Simulation summary

r2SCAN+U gives CsVO<sub>2</sub> in I-42d a rigidity modulus of 19 GPa and a modulus of elasticity in tension of 52 GPa.

r2SCAN gives the HoScGa (210) surface in Pnma a surface energy σ of 1.2 J/m².

r2SCAN gives Bi<sub>6</sub>Mo<sub>2</sub>TeO<sub>18</sub> in P-1 (without spin polarization) a formation energy from the elements of -1.6 eV per atom.

r2SCAN predicts that Mg<sub>3</sub>TaN<sub>3</sub>F in Pm-3m has a reflectivity difference ΔR between polarisations at λ = 633 nm of 0 points, an average interband ε<sub>2</sub> from 800 to 2500 nm of 1.2, a mean absorption cross section per unit volume of a small sphere in water at wavelengths from 700 to 1350 nm of 40.8 μm² per μm³ and a mean absorption cross section per unit volume of a small sphere in water at wavelengths from 400 to 700 nm of 15.0 μm² per μm³.

r2SCAN+rVV10 gives HgGa2S2 in P-6m2 a formation energy from the elements of -0.6 eV per atom.

r2SCAN predicts that Al<sub>2</sub>SbTe in P4/mmm has a formation energy from the elements of -0.1 eV per atom.

r2SCAN gives CaPt<sub>3</sub>Si in P4mm a formation energy from the elements of -1.0 eV per atom.

r2SCAN gives MgTiNb<sub>2</sub>O<sub>8</sub> in P2 (without spin polarization) a crystal density of 4.87 g cm⁻³ and an E<sub>coh</sub> of 6.54 eV per atom.

r2SCAN predicts that Sc5O7 in C2/m has an intrinsic resistivity at 300 K of 56 micro-ohm cm.

r2SCAN+rVV10 gives AgPbF<sub>3</sub> in Pnma an atomic volume of 17 Å³/atom.

r2SCAN predicts that TiTaC<sub>2</sub> in P4/mmm has a bulk modulus of 305 GPa.

r2SCAN+rVV10 predicts that indium antimonate in Cmmm has a total magnetic moment per atom of 0.0 Bohr magnetons per atom.

HSE06 gives MgBeTe<sub>2</sub> in I-42d a calculated band gap of 2.9 eV.

Slack's formula on r2SCAN+U's elastic constants gives Pt2VO6 in C2/m a Slack-model lattice thermal conductivity κ<sub>L</sub> at 300 K of 1.3 W/(m·K).

r2SCAN gives MnFe<sub>8</sub>Rh<sub>3</sub> in Pmmm an atomic volume of 13 Å³/atom.

r2SCAN predicts that BeGeP<sub>2</sub> in Pmc2<sub>1</sub> has a crystal density of 3.41 g cm⁻³, an energy relative to the most stable decomposition products of 14 meV atom⁻¹ and an E<sub>coh</sub> of 3.94 eV per atom.